DFT results

Within RPBE//rev-vdW-DF2, the reaction CCO* → CO* + C* on Ru(10-15) (remark: not checked against measurements) is found to have a reaction energy (each species adsorbed separately) of -0.33 eV.